Computed values

Formula, Case, Theory, Remark, Result
the reaction (CH3)3CNH2* → CH3C(CH2)(CH3)NH2* + H* on Rh(111) precovered with 1.3 hfac per nm², "1.57 nm² cell, hfac: hexafluoroacetylacetonate", harmonic transition-state theory on r2SCAN+rVV10//rev-vdW-DF2, "the same calculation in rev-vdW-DF2 missed its lab check on clean surfaces' barriers; any barrier to entering the layer is left out; the slab's lower magnetic state isn't used; may be too fast, as any rise to the separated fragments isn't counted", "log10 γ (reaction probability per gas-phase collision with the surface, no blocking by the layer, 300 °C) 0.0"
the reaction Ru(CH2CHCHCH2)(CO)3* → Ru(CO)3* + CH2CHCHCH2* on Ru(0001) precovered with 1.9 CH2CHCHCH2 per nm², 1.59 nm² cell, harmonic transition-state theory on RPBE//rev-vdW-DF2, "may be too fast, as any rise to the separated fragments isn't counted", "log10 γ (reaction probability per gas-phase collision with the surface, no blocking by the layer, 300 °C) -6.1"
(CH3)2NNH2(a) → N(CH3)2(a) + NH2(a) on iodine-precovered molybdenum (110) at 5.3 I nm⁻², 1.12 nm² of surface per periodic cell, harmonic transition-state theory on r2SCAN+rVV10//rev-vdW-DF2, "the same calculation in rev-vdW-DF2 missed its lab check on clean surfaces' barriers; the barrier may be too high, as the path starts above the reactants' lowest state; the layer rearranges into a higher form than its reference, and a lower one may exist; any barrier to entering the layer is left out; may be too fast, as any rise to the separated fragments isn't counted", "log10 γ (reaction probability per gas-phase collision with the surface, no blocking by the layer, 300 °C) -3.3"
CH3CH2I* → C2H5* + I* on Ir(111) precovered with 2.9 PF3/nm², 1.03 nm² of surface per periodic cell, harmonic transition-state theory on rev-vdW-DF2, this method missed its lab check on clean surfaces' barriers; any barrier to entering the layer is left out, "log10 γ (reaction probability per gas-phase collision with the surface, no blocking by the layer, 300 °C) 0.0"
formation of ScBr2* and Br* from ScBr3* on the Al/Sc-terminated Al3Sc(111) slab with Al preadsorbed at an areal density of 16.4 nm⁻², 1.16 nm² of surface per periodic cell, harmonic transition-state theory on r2SCAN+rVV10//rev-vdW-DF2, "the same calculation in rev-vdW-DF2 missed its lab check on clean surfaces' barriers; the barrier may be too high, as the path starts above the reactants' lowest state; may be too fast, as any rise to the separated fragments isn't counted", log10 of the reactive sticking coefficient at 300 °C 0.0
reaction Co(tmeda)Cl2* → Co(CH3N(CH2)CH2CH2N(CH3)CH3)Cl2* + H* on Co/Si-terminated CoSi(100) precovered with 6.4 Cl per nm², "1.56 nm² cell, tmeda: tetramethylethylenediamine", harmonic transition-state theory on RPBE//rev-vdW-DF2, "the barrier may be too low, as DFT didn't follow the whole path; any barrier to entering the layer is left out; may be too fast, as any rise to the separated fragments isn't counted", "log10 γ (reaction probability per gas-phase collision with the surface, no blocking by the layer, 300 °C) -29.2"
dissociation of adsorbed HCl into Cl and H on the mixed Al/Co-terminated (110) surface of CoAl at a precoverage of 7.7 Cl per nm², 0.91 nm² of surface per periodic cell, harmonic transition-state theory on r2SCAN+rVV10//rev-vdW-DF2, the same calculation in rev-vdW-DF2 missed its lab check on clean surfaces' barriers; any barrier to entering the layer is left out; the saddle is mainly another motion than the bond's breaking; the slab's lower magnetic state isn't used, "log10 γ (reaction probability per gas-phase collision with the surface, no blocking by the layer, 300 °C) -3.0"
the reaction SiH3N(CH3)2* → SiH2N(CH3)2* + H* on Ni/Si-terminated NiSi(111) precovered with 8.6 CO per nm², 1.16 nm² cell, harmonic transition-state theory on rev-vdW-DF2, "this method missed its lab check on clean surfaces' barriers; the barrier may be too high, as the path starts above the reactants' lowest state; the surface itself rearranges; the layer rearranges into a higher form than its reference, and a lower one may exist; may be too fast, as any rise to the separated fragments isn't counted", "log10 γ (reaction probability per gas-phase collision with the surface, no blocking by the layer, 300 °C) -8.7"